Compound; Space group; Method; Result
tetragonal V4Rh; I4/m; PBEsol; lowest optical phonon at the zone centre (negative if imaginary) 178.7 cm⁻¹
rhombohedral Zr3N4 (trizirconium tetranitride); R-3m; r2SCAN; "lowest optical phonon at the zone centre (negative if imaginary) 79.86 cm⁻¹; mean lattice thermal conductivity at 300 K 6.651 W/(m K); lattice thermal conductivity across the c axis at 300 K 7.257 W/(m K); lattice thermal conductivity along the c axis at 300 K 5.439 W/(m K); mean lattice thermal conductivity at 300 K with a single isotope of each element 6.705 W/(m K)"
triclinic SrScF5; P-1; PET-MAD-S 1.6 (machine-learned potential); lowest optical phonon at the zone centre (negative if imaginary) -133.8 cm⁻¹
InGa4PSb4; I-4; PBEsol; lowest optical phonon at the zone centre (negative if imaginary) 60.43 cm⁻¹